According to PBE+D3(BJ), 1T-TiSe2 in No. 164 ((0001) in-plane biaxial strain of +1.5%, no out-of-plane cell relaxation) has a minimum optical phonon frequency ω_min at the Γ point (imaginary modes negative) of 139.1 cm-1. At the PET-MAD-S 1.6 (machine-learned potential) level, tetragonal In3AsSb2 in No. 119 (biaxially strained by +0.75% in the (001) plane) shows a minimum optical phonon frequency ω_min at the Γ point (imaginary modes negative) of 43.52 cm-1.